Computed values

Q: What does r2SCAN+rVV10 give for the reaction O-H* + WCl6 → O-WCl5* + HCl (first ligand exchange) on α-cristobalite SiO2(101) with 4.9 single silanols per nm² (1.63 nm² cell) (remark: this method missed its lab check on barriers; a lower path may exist)?
A: The activation energy Ea measured from the adsorbed state is 0.84 eV, the TS energy relative to isolated reactants is 0.31 eV, the back-reaction barrier from the surface-bound products is 1.19 eV and the overall barrier for reaction and desorption, taken as the largest uphill energy difference from any earlier to any later state is 0.84 eV.